Simulation summary

dissociation of adsorbed BHF into adsorbed BH and F on Mo(321) / r²SCAN+rVV10//rev-vdW-DF2 (remark: the same calculation in rev-vdW-DF2 missed its lab check) / forward barrier E_a,fwd, referenced to the adsorbed reactant: 0.34 eV
reaction AlH(acac)* → Al(acac)* + H* on Cu(111), acac: acetylacetonate / r²SCAN+rVV10//rev-vdW-DF2 (remark: the same calculation in rev-vdW-DF2 missed its lab check) / forward barrier E_a,fwd, referenced to the adsorbed reactant: 0.23 eV
the reaction CH3CH2CHC* → CH3CHCHC* + H* on Ru(10-11) / r²SCAN+rVV10//rev-vdW-DF2 (remark: the same calculation in rev-vdW-DF2 missed its lab check) / forward barrier E_a,fwd, referenced to the adsorbed reactant: 0.16 eV
BH2OC(CH3)(CHC(CH3)(O))* → BH2* + acac* on Rh(111), acac: acetylacetonate / optB88-vdW//rev-vdW-DF2 (remark: the same calculation in rev-vdW-DF2 missed its lab check) / forward barrier E_a,fwd, referenced to the adsorbed reactant: 0.51 eV / E_a,app (from the gas-phase reactant): -1.11 eV